First-principles data

crystal & system & functional & remark & lg(k/s⁻¹) for passage over the barrier from the adsorbed state at 400 °C \\
\hline
(101) face of α-cristobalite (SiO2) bearing 4.9 single silanols (≡Si–OH) per square nanometre & reaction O-AlEt(OH)* + H2O → O-Al(OH)2* + C2H6 (co-reactant's ligand exchange; following O-H* + AlEt3 → O-AlEt2* + C2H6 and then O-AlEt2* + H2O → O-AlEt(OH)* + C2H6; the grafted Al is bonded to one O and one OH of the surface), 1.63 nm² cell & transition-state theory on HSE06-D3(BJ)//r2SCAN+rVV10 & r2SCAN+rVV10 missed its lab check on barriers & 3.0 \\